Computed values

Co4Fe5WVTi (P1) / r2SCAN (remark: doubtful: it includes the strain energy of another functional's geometry) / formation energy per atom 0.11 eV/atom